With M08-HX, we obtain for CdO6Zn5 [No. 6] a calculated width of the largest electronic gap close to EF of 5.250 eV and a calculated E_LUMO − E_HOMO of 5.250 eV.
With RPA@r2SCAN, we obtain for MnRe3Al2 [Amm2] a formation energy of -0.23 eV per atom.
Calculations on Li_Mg (site 1 of 3) in Cd3Mg3S4Te2 [No. 8] (1/9 substitution) with HSE06 hybrid DFT (remark: doubtful) yield a ΔE_sub of 1.25 eV.
With r2SCAN+D3(BJ), we obtain for the (010) surface of Ba2GeO2S2 [P21/m] (12.2 Å film) a surface energy σ of 0.63 J/m^2.
Calculations on the (110) surface plane of Pd2ScY [No. 123] (7.1 Å slab) with MS-PBEl (remark: doubtful: it includes the strain energy of another functional's geometry) yield a surface energy σ of 1.08 J/m^2.
With r2SCAN+SOC, we obtain for the (10-10) surface plane of As2BiY3 [No. 164] (14.3 Å slab) a work function Φ of 3.91 eV.
With GGA-PBEsol, we obtain for the (001) surface plane of Br4Cl2IrK2 [No. 12] (5.8 Å slab) a work function Φ of 5.78 eV.
Calculations on Nb_Ta in a sheet of Se2Ta (1/12 substitution) with r2SCAN meta-GGA (remark: doubtful: a reported test of magnetic order or of stability may not show what is said of it) yield a ΔE_sub of -0.41 eV.
Calculations on the (11-20) surface plane of BGa4P4Sb [No. 160] (7.6 Å slab) with GGA-PBEsol yield a surface energy σ of 0.49 J/m^2.
With GGA-PBEsol, we obtain for Se3Sn2Sr [No. 164] a formation energy of -0.94 eV per atom.
Calculations on Ta_Mo in AlMoO6Sr2 [No. 225] (1/4 substitution) with r2SCAN meta-GGA yield a DOS within ~0.4 eV of EF of 0.201 states/eV per atom, a spin polarization P close to the Fermi level of 95.70 %, a M_tot per cell of 3 μB and a maximum site-projected spin moment of 0.633 μB.
With rigid-ion Morse (force field), we obtain for the (001) surface of orthorhombic CaZrO3 [Pnma] (11.1 Å film) a surface energy σ of 1.97 J/m^2.
Calculations on CsCuO [No. 139] with MACE-MPA-0 (machine-learned potential) yield a K0 of 25 GPa.
Calculations on Pb_Sn in Nb2S8SnZr [No. 156] (1/4 substitution) with vdW-DF2 (remark: doubtful: it includes the strain energy of another functional's geometry) yield a ΔE_sub of 1.24 eV.
Calculations on Vac_Sn[0] (site 1 of 3) in S5Se3Sn3Ti [No. 1] (24-atom supercell, elemental reference states) with HSE06+D3(BJ) (remark: doubtful: it includes the strain energy of another functional's geometry) yield a formation energy E_f of 3.58 eV.
With r2SCAN meta-GGA, we obtain for the (100) surface plane of Br2Cl4Cs2Ir [No. 139] (7.4 Å slab) an electron affinity of 6.09 eV.
Calculations on Pd4MgAl3 [Im-3m] with GGA-PBEsol yield a formation energy of -0.87 eV per atom.
Calculations on K_Cs (next to 2 Cs and 8 I) in Cs3I6La [No. 84] (1/12 substitution) with r2SCAN meta-GGA yield a calculated width of the largest electronic gap close to EF of 3.666 eV and a calculated E_LUMO − E_HOMO of 3.666 eV.
With vdW-DF-C09, we obtain for the (100) surface plane of Ni4Ta3 [No. 139] (7.8 Å slab) (remark: doubtful: it includes the strain energy of another functional's geometry) a surface energy σ of 3.62 J/m^2.
With DFT-LDA, we obtain for Co3Ni5Ru2 [No. 156] a DOS within ~0.4 eV of EF of 1.335 states/eV per atom, a spin polarization P close to the Fermi level of -34.74 % and a maximum site-projected spin moment of 1.700 μB.
In the lab, Al0.40Ga0.60As (alloy, F-43m) shows a band gap of 1.92 eV (film, 296 K, band-edge photoluminescence peak energy, composition by AES). Calculations on Al2As5Ga3 [No. 8] with HSE06 hybrid DFT yield a calculated width of the largest electronic gap close to EF of 1.717 eV and a calculated E_LUMO − E_HOMO of 1.717 eV.
With MS-B86bl, we obtain for Ti_Zr in Al3Hf2Zr2 [No. 191] (1/12 substitution) a DOS within ~0.4 eV of EF of 0.572 states/eV per atom.
Calculations on L12 CrNi3 [Pm-3m] with PBEsol+DMFT yield a maximum long-time d-shell magnetic moment in the paramagnetic phase of 2.548 μB and a largest instantaneous d-shell magnetic moment of 3.090 μB.
With MS1, we obtain for the (11-20) surface plane of As2BaLaNi2 [No. 164] (8.2 Å slab) a DOS within ~0.2 eV of EF of 0.911 states/eV per atom.